With DFT (LDA), we obtain for a (10-10) film of ZnS (slab thickness of about 10 Å) an ionization potential of 6.23 eV.